Simulation summary

Q: What does r²SCAN+rVV10 give for a suspended 6-cation-layer-thick membrane cut parallel to the (010) plane of polar orthorhombic HfO2 (Pmn2_1) (reference cell for hkl: 3.4 × 5.1 × 3.8 Å, adsorbate loading per face: 2 H2O per 26 Å²) (remark: not checked against measurements)?
A: The surface stress along the cell's 5.09 Å edge (positive if tensile) is 0.09 N/m, the surface stress perpendicular to the cell's 5.09 Å edge (positive if tensile) is -0.20 N/m and the magnitude of the shear surface stress along the cell's 5.09 Å edge is 1.35 N/m.